{"formula": "LaAlH6", "sg": "Fm-3m, #225", "xc": "r2SCAN meta-GGA", "computed lowest direct bandgap [eV]": 3.012}